Calculated properties

| compound | space group | system | theory | remark | lattice thermal conductivity at 200 K [W/(m K)] | lattice thermal conductivity at 400 K [W/(m K)] | lattice thermal conductivity at 600 K [W/(m K)] |
|---|---|---|---|---|---|---|---|
| 4H-SiC | - | S_C, 4H polytype, hexagonal (h) C site, neutral, 1e20 defects/cm³, averaged over directions | PBEsol (partly with r2SCAN force constants) + T-matrix and Boltzmann transport | the same calculation in r2SCAN missed its lab check; from a small supercell, whose images affect the defect strongly | 390 | 155 | 103 |
| AlN | - | Er_Al, neutral, 1e20 defects/cm³, averaged over directions | r2SCAN + T-matrix and Boltzmann transport | this method missed its lab check | 144 | 94.9 | 70.4 |
| C | Fd-3m | Li on C's site, neutral, 3 unpaired electrons, 1e20 defects/cm³ | r2SCAN + T-matrix and Boltzmann transport | this method missed its lab check; leaves out scattering by the defect's spin or reorientation; rough, as an atom is too loosely held to be harmonic | 648 | 500 | 431 |